Calculated properties

At the r²SCAN level, Sr2Mg2CdAgSn4 (C222) shows a density of states within about 0.4 eV of the Fermi level of 0.232 states/eV per atom, a shear modulus (Hill average) of 24.11 GPa, a Young's modulus (Hill average) of 61.69 GPa, a highest zone-centre vibration of the computed cell of 231.9 cm⁻¹, an energy of mixing from SrMgAgSn2 and SrMgCdSn2 in the I-4m2 structure of -8.220 meV/atom and a Poisson's ratio (Hill average) of 0.279.
At the BLYP level, FePt4Ni4 (I4/mmm) shows a density of states within about 0.4 eV of the Fermi level of 1.048 states/eV per atom, a spin polarisation near the Fermi level of -25.73 % and a largest spin moment on one atom of 2.925 μB.
At the rVV10 level, Hf4S3Se2Te3 (P3m1) shows a density of states within about 0.4 eV of the Fermi level of 0.437 states/eV per atom.
According to LDA+SOC, SnGe5P6 (Cm) (at 1.5 gigapascals) has a density of states within about 0.4 eV of the Fermi level of 0.098 states/eV per atom.
At the r²SCAN level, Pt2CoNiCu2Al4 (Cm) shows a density of states within about 0.4 eV of the Fermi level of 0.544 states/eV per atom, a highest zone-centre vibration of the computed cell of 401.8 cm⁻¹ and an energy of mixing from PtNiCuAl2 and PtCoCuAl2 in the P3m1 structure of 0.478 meV/atom.
At the optB88-vdW level, Rh2PtCu3 (Pm) shows a density of states within about 0.4 eV of the Fermi level of 1.105 states/eV per atom.
According to SOGGA, NbPtAl2 (Cmmm) has a density of states within about 0.4 eV of the Fermi level of 0.454 states/eV per atom.
According to PBEsol, CaAuAgSiGe (C2221) has a density of states within about 0.4 eV of the Fermi level of 0.295 states/eV per atom, a highest zone-centre vibration of the computed cell of 373.7 cm⁻¹ and an energy of mixing from CaAuAgGe2 and CaAuAgSi2 in the I-4m2 structure of -0.085 meV/atom.